{"compound": "monoclinic Sc2AsSb", "space_group": "No. 12", "method": "r2SCAN", "a [angstrom]": 6.915, "lattice parameter b [angstrom]": 3.990, "length of lattice vector c [angstrom]": 7.016, "theoretical density [g/cc]": 5.206, "avg. NN distance r_NN [angstrom]": 2.800, "mean nearest-neighbour (NN) distance of arsenic for a coordination number of 6 [angstrom]": 2.761}
{"compound": "PdCr2Te4", "space_group": "I41/amd", "method": "HSE06", "largest local spin magnetic moment μ_spin [μ_B]": 3.237}
{"compound": "triclinic Ga7P3AsSb3", "space_group": "No. 1", "system": "neutral Ga monovacancy (site 2 of 7), cell size N_atoms = 42", "method": "vdW-DF2", "remark": "doubtful", "total magnetic moment per cell [μ_B]": 0.069, "largest local spin magnetic moment μ_spin [μ_B]": 0.006}
{"compound": "Cs2OsO2Cl4", "space_group": "I4/mmm", "system": "(100) surface, 10.8 Å film", "method": "PBEsol", "specific surface energy [J/m²]": 0.10}